Crystal & Method & Frequency of the highest optical mode at Γ with LO–TO splitting [1/cm] \\
\hline
beta-K2O4S & HSE06 hybrid DFT & 1218 \\